Compound, Symmetry, System, Functional, Remark, Result
HgAg2SiSe3Te, No. 8, (010) in-plane biaxial strain of -0.75%, PBEsol, -, "E(ε) − E(0) 0.685 meV per atom; average in-plane normal stress (+ tensile, − compressive) -0.543 GPa"
ordered Hg0.2Mg0.4Zn0.4Se0.2Te0.8, No. 8, (010) in-plane biaxial strain of +1%, PBEsol, -, "E(ε) − E(0) 1.353 meV per atom; average in-plane normal stress (+ tensile, − compressive) 0.756 GPa"
Zr2CrMnCo2, Cmcm, +3% biaxial strain in the (100) plane, SevenNet-l3i5 (machine-learned potential), -, "E(ε) − E(0) 20.03 meV per atom; average in-plane normal stress (+ tensile, − compressive) 7.011 GPa"
germanium tetrafluoride, No. 15, (010) in-plane biaxial strain of +2%, r2SCAN+D3(BJ), -, "E(ε) − E(0) 0.822 meV per atom; average in-plane normal stress (+ tensile, − compressive) 0.443 GPa"
Ni7CoSi2Ge2, No. 6, (010) in-plane biaxial strain of +2%, PET-OMat-S (machine-learned potential), -, "E(ε) − E(0) 6.015 meV per atom; average in-plane normal stress (+ tensile, − compressive) 4.065 GPa"
Co2ZrMg, No. 225, (110) in-plane biaxial strain of +1.5%, PET-OMat-S (machine-learned potential), -, "E(ε) − E(0) 4.662 meV per atom; average in-plane normal stress (+ tensile, − compressive) 3.288 GPa"
NiFe2Mn, No. 123, (001) in-plane biaxial strain of +1.6%, MEAM (force field), -, "E(ε) − E(0) 2.400 meV per atom; average in-plane normal stress (+ tensile, − compressive) 1.946 GPa"
NaCa3Ta4N8, R-3m, +0.75% uniaxial strain along [11-20], PET-OMat-S (machine-learned potential), -, E(ε) − E(0) 0.727 meV per atom; applied uniaxial stress (σ > 0 for tension) 2.542 GPa
AlCu4, No. 166, +5.4% shear deformation between [0001] and [11-20], MACE-MPA-0 (machine-learned potential), -, E(ε) − E(0) 5.129 meV per atom; shear stress τ 2.420 GPa
CuAu3, No. 59, (001) in-plane biaxial strain of -0.8%, EAM (force field), -, "E(ε) − E(0) 0.808 meV per atom; average in-plane normal stress (+ tensile, − compressive) -1.048 GPa"
C3Si, No. 51, (001) in-plane biaxial strain of +1.5%, SevenNet-l3i5 (machine-learned potential), doubtful: it relaxed to a cell whose proportions differ from the given one's by over 8%, "E(ε) − E(0) 2.830 meV per atom; average in-plane normal stress (+ tensile, − compressive) 3.776 GPa"
HfAg2Rb2Te4, No. 12, (001) in-plane biaxial strain of +2%, PBEsol, -, "E(ε) − E(0) 4.440 meV per atom; average in-plane normal stress (+ tensile, − compressive) 1.141 GPa"
CoPd5, P-6m2, +0.8% biaxial strain in the (0001) plane, EAM (force field), -, "E(ε) − E(0) 1.840 meV per atom; average in-plane normal stress (+ tensile, − compressive) 2.507 GPa"
CsTcF6, R-3m, "+3% biaxial strain in the (0001) plane, other dimensions held", r2SCAN, -, "E(ε) − E(0) 1.462 meV per atom; average in-plane normal stress (+ tensile, − compressive) 0.828 GPa"
TiInTlKCl6, No. 146, (11-20) in-plane biaxial strain of -1%, MACE-MPA-0 (machine-learned potential), -, "E(ε) − E(0) 0.448 meV per atom; average in-plane normal stress (+ tensile, − compressive) -0.235 GPa"
In3Y6O2, No. 139, (001) in-plane biaxial strain of +1.6%, MACE-MPA-0 (machine-learned potential), -, "E(ε) − E(0) 4.472 meV per atom; average in-plane normal stress (+ tensile, − compressive) 1.773 GPa"
NiFe3, No. 10, +1% strain applied along the [100] axis, SevenNet-l3i5 (machine-learned potential), -, E(ε) − E(0) 0.885 meV per atom; applied uniaxial stress (σ > 0 for tension) 2.354 GPa
HfSn4S8Se2, C2/m, +1.5% biaxial strain in the (001) plane, SevenNet-l3i5+D3(BJ) (machine-learned potential), -, "E(ε) − E(0) 2.117 meV per atom; average in-plane normal stress (+ tensile, − compressive) 0.948 GPa"
scandium dioxide, No. 12, (001) in-plane biaxial strain of -1.2%, SevenNet-l3i5+D3(BJ) (machine-learned potential), -, "E(ε) − E(0) 2.695 meV per atom; average in-plane normal stress (+ tensile, − compressive) -3.449 GPa"
α-magnesium pyrovanadate, -, -1% strain applied along the [010] axis, LDA, -, E(ε) − E(0) 0.525 meV per atom; applied uniaxial stress (σ > 0 for tension) -1.408 GPa
ordered Ga0.2Al0.8P0.4As0.6, No. 160, +5.4% shear deformation between [11-20] and [0001], SevenNet-l3i5 (machine-learned potential), -, E(ε) − E(0) 6.147 meV per atom; shear stress τ 1.641 GPa
NiPtCo, No. 156, (11-20) in-plane biaxial strain of +1.5%, EAM (force field), -, "E(ε) − E(0) 4.600 meV per atom; average in-plane normal stress (+ tensile, − compressive) 4.016 GPa"
Hg4Se3Te, R3m, +2% biaxial strain in the (0001) plane, PBEsol, -, "E(ε) − E(0) 6.011 meV per atom; average in-plane normal stress (+ tensile, − compressive) 1.582 GPa"
W3MoO12, Pmm2, +0.5% biaxial strain in the (010) plane, PBEsol, -, "E(ε) − E(0) 0.391 meV per atom; average in-plane normal stress (+ tensile, − compressive) 1.162 GPa"